Simulation summary

We ran DFT (r2SCAN) on NiRh₆Ir₅ (space group Cmmm, no. 65) and found that its reflectance at 450 nm is 76 %, its reflectance at 550 nm is 79 %, its reflectance at 633 nm is 80 % and its reflectance at 650 nm is 80 %.
When Zr₃InS (space group Cmcm, no. 63) is calculated with DFT (r2SCAN), the magnitude of e²qQ/h at the S site is 2.76 MHz and the highest S NQR frequency is 1.45 MHz.
We ran hybrid DFT (HSE06) on Cs₄NaPu₃O₁₂ (space group Im3̄m, no. 229) and found that its computed VBM–CBM gap is 2.2 eV.
We ran DFT (r2SCAN) on TlCu2S2 (space group I4/mmm) and found that its 11 component of the elastic stiffness tensor in Voigt notation is 92.6 GPa, its 12 component of the elastic stiffness tensor in Voigt notation is 29.6 GPa, its 13 component of the elastic stiffness tensor in Voigt notation is 30.1 GPa, its 33 component of the elastic stiffness tensor in Voigt notation is 65.9 GPa, its 44 component of the elastic stiffness tensor in Voigt notation is 14.2 GPa and its 66 component of the elastic stiffness tensor in Voigt notation is 19.2 GPa.
When Ca₂Pt₃Al₉ (space group C2/c, no. 15) is calculated with DFT (r2SCAN), the resistivity–mean free path product along the worst axis is 78.7 ×10⁻¹⁶ Ω m².
We ran DFT (r2SCAN) on Y4Ga5Ge2 (space group P2/m) and found that its mean Bader charge on yttrium atoms is 1.60 e, its mean Bader charge on gallium atoms is -0.81 e and its mean Bader charge on germanium atoms is -1.18 e.
We ran DFT (r2SCAN) on Y₂W₃Si₄ (space group P2₁/c, no. 14) and found that its CIE 1976 lightness is 74, its CIE a* is 2, its CIELAB b* is 1 and its C* value in CIELAB color space is 2.
We ran DFT (r2SCAN) on CaMg₅ (space group Cmmm, no. 65) and found that its distance between nearest magnesium atoms is 3.05 Å and its closest Ca–Mg contact distance is 3.30 Å.
We ran r²SCAN+rVV10 on Y₃GeTe₂ (space group C2/c, no. 15) and found that its ε″ (interband, 3 eV) is 8.6 and its ε″ (interband, 5 eV) is 9.2.
When Sc₄Pd₂Cu (space group R3̄m, no. 166) is calculated with DFT (r2SCAN), the G is 27.8 GPa, the elastic modulus (E) is 75.6 GPa, the Poisson's ratio is 0.36, the ρ_calc is 5.55 g/cc, the bulk modulus of elasticity is 91.3 GPa and the universal elastic anisotropy index is 0.48.
We ran DFT (r2SCAN) on CoAl₃ (space group Pnma, no. 62) and found that its CIE 1976 lightness is 74, its CIE a* is 0.00, its CIELAB b* is -2 and its C* value in CIELAB color space is 2.
When NaPaS₃ (space group R3̄, no. 148) is calculated with r²SCAN+rVV10 shifted to the HSE06 gap, the refractive index extrapolated to infinite wavelength is 2.34, the electronic dielectric constant is 5.48, the real refractive index (589 nm) is 2.51, the zero-frequency electronic birefringence Δn(0) is 0.193, the birefringence Δn at 589 nm is 0.262 and the Abbe number V_d is 9.1.
When lithium peroxide (space group P6̄2m, no. 189) is calculated with DFT (r2SCAN), the B/G is 1.73, the longitudinal speed of sound is 7.84 km s⁻¹, the transverse sound velocity is 4.48 km s⁻¹, the mean sound velocity v_m is 4.97 km s⁻¹, the Θ_D is 739 K and the minimum lattice thermal conductivity κ_min is 2.3 W m⁻¹ K⁻¹.
We ran DFT (r2SCAN) on Ba₂WO₅ (space group Pnma, no. 62) and found that its 44 component of the elastic stiffness tensor in Voigt notation is 47.3 GPa, its 55 component of the elastic stiffness tensor in Voigt notation is 49.9 GPa and its 66 component of the elastic stiffness tensor in Voigt notation is 40.2 GPa.
When Rb3Na2PuF9 (space group P-3m1) is calculated with DFT (r2SCAN), the enthalpy of formation is -3.3 eV atom⁻¹.
When C5H6N2O2S (space group P-1) is calculated with r²SCAN+rVV10, the conduction-band density-of-states effective mass is 4.6 m0, the conduction band effective density of states N_c at 300 K is 2.5e+20 cm⁻³, the ΔE to next CB is 0.07 eV, the hole eff. mass is 3.2 m0, the hole DOS mass m_dh is 5.4 m0 and the effective density of states in the valence band at 300 K is 3.1e+20 cm⁻³.
We ran r²SCAN+rVV10 on CaC₁₈ (space group P6̄2m, no. 189) and found that its mean Bader charge on calcium atoms is 1.31 e and its mean Bader charge on carbon atoms is -0.07 e.
We ran r²SCAN+rVV10 on K3Ho3ZrS8 (space group R-3m) and found that its electron occupation of the 3p subshell per potassium atom is 6.0, its mean energy of the filled potassium 3p states measured from the valence band edge is -12.81 eV, its electron occupation of the 5d subshell per holmium atom is 1.8, its electron occupation of the 4d subshell per zirconium atom is 2.5, its electron occupation of the 3p subshell per sulfur atom is 4.9 and its mean energy of the filled sulfur 3p states measured from the valence band edge is -1.66 eV.
We ran DFT (r2SCAN) on Rb4NaHg3F12 (space group Im-3m) and found that its D(E_F) is 0.26 per eV per atom.
We ran DFT (r2SCAN) on the 193Ir Mössbauer effect in ScIrPtZn (space group F4̄3m, no. 216) and found that its δ_IS (Ir, rel. to Ir metal) is -0.20 mm/s and its ΔE_Q(Ir) is 0.00 mm/s.
When Ni3CuSi6 (space group R-3m) is calculated with DFT (r2SCAN) (remark: metallic, and in good metals electrons carry most of the heat), the B/G is 2.05, the longitudinal speed of sound is 7.11 km s⁻¹, the transverse sound velocity is 3.87 km s⁻¹, the mean sound velocity v_m is 4.31 km s⁻¹, the Θ_D is 545 K and the minimum lattice thermal conductivity κ_min is 1.5 W m⁻¹ K⁻¹.
We ran DFT (r2SCAN) on Sc2Rh2In3 (space group C2/m) and found that its ε′(633 nm) is 2.6 and its absorptive part ε_2 of the complex permittivity for 633 nm light is 15.
When CaAu₂Bi (space group Fm3̄m, no. 225) is calculated with DFT (r2SCAN), the enthalpy of formation is -0.5 eV atom⁻¹.
We ran DFT (r2SCAN) on LaPd₂Bi (space group Pmmn, no. 59) and found that its magnitude of e²qQ/h at the Pd site is 215 MHz, its highest Pd NQR frequency is 63.8 MHz, its EFG tensor eigenvalue V_zz for Bi is 10.8 ×10²¹ V/m², its asymmetry parameter of the electric field gradient at Bi is 0.51, its magnitude of e²qQ/h at the Bi site is 111 MHz and its highest Bi NQR frequency is 18.1 MHz.
We ran DFT (r2SCAN) on RbAs₂F₇ (space group P1, no. 1) and found that its m_h* (9° from a) is 6.8 m0, its hole effective mass at 7° from [011] is 15 m0 and its m_h* (24° from b*) is 26 m0.
We ran DFT (r2SCAN) on Nb₄C₂AsS (space group P6̄m2, no. 187) and found that its electron occupation of the 4d subshell per niobium atom is 4.1, its centre of gravity of the occupied Nb 4d states with respect to the Fermi energy is -3.96 eV, its electron occupation of the 2p subshell per carbon atom is 3.2, its centre of gravity of the occupied C 2p states with respect to the Fermi energy is -4.85 eV, its electron occupation of the 4s subshell per arsenic atom is 1.5 and its centre of gravity of the occupied As 4s states with respect to the Fermi energy is -11.93 eV.
We ran DFT (r2SCAN) on GdIr3B2 (space group P6/mmm) and found that its ε′(633 nm) is 8.3 and its absorptive part ε_2 of the complex permittivity for 633 nm light is 20.
We ran DFT (r2SCAN) on Hg2P3Br (space group Pbcn) and found that its electron occupation of the 5d subshell per mercury atom is 9.9, its mean energy of the filled mercury 5d states measured from the valence band edge is -6.76 eV, its electron occupation of the 3p subshell per phosphorus atom is 3.6, its electron occupation of the 4p subshell per bromine atom is 5.7 and its mean energy of the filled bromine 4p states measured from the valence band edge is -1.93 eV.
We ran r²SCAN+rVV10 on C28H24N2O4S2 (space group P-1) and found that its electron occupation of the 2p subshell per carbon atom is 2.9, its mean energy of the filled carbon 2p states measured from the valence band edge is -4.89 eV, its electron occupation of the 1s subshell per hydrogen atom is 0.7, its mean energy of the filled hydrogen 1s states measured from the valence band edge is -5.94 eV, its electron occupation of the 2p subshell per oxygen atom is 4.8 and its mean energy of the filled oxygen 2p states measured from the valence band edge is -4.01 eV.
When Ba₃MgSi₂O₈ (space group P3̄, no. 147) is calculated with DFT (r2SCAN), the electron effective mass is 1.10 m0.
We ran DFT (r2SCAN) on Ti₃InO (space group Pm3̄m, no. 221) (remark: metallic, and in good metals electrons carry most of the heat) and found that its B/G is 1.67, its longitudinal speed of sound is 6.37 km s⁻¹, its transverse sound velocity is 3.68 km s⁻¹, its mean sound velocity v_m is 4.08 km s⁻¹, its Θ_D is 494 K and its minimum lattice thermal conductivity κ_min is 1.3 W m⁻¹ K⁻¹.
We ran DFT (r2SCAN) on SrPdAg (space group Cmcm, no. 63) and found that its ε″ (interband, 0.5 eV) is 48, its ε″ (interband, 0.75 eV) is 23, its ε″ (interband, 1 eV) is 16, its ε″ (interband, 1.25 eV) is 13, its ε″ (interband, 1.5 eV) is 11 and its ε″ (interband, 2 eV) is 7.8.